Calculated properties

Q: What does r2SCAN+rVV10 give for a MgAl2Se4/SnS van der Waals heterostructure?
A: The interface dipole is -0.143 eV.

Task: estimate the r2SCAN+rVV10 result for a PtO2/In2Se3-tet van der Waals heterostructure.
Answer: interface dipole 0.176 eV

Task: estimate the r2SCAN+rVV10 result for the pyrochlore Bi2Ru2O7(110)/tetragonal InGaAs2(100) [zincblende (110)] interface.
Answer: interface dipole -0.12 eV

Task: estimate the r2SCAN+rVV10 result for Pnma Sn2S3(001) on Pnma MgB4(100).
Answer: interface dipole 0.98 eV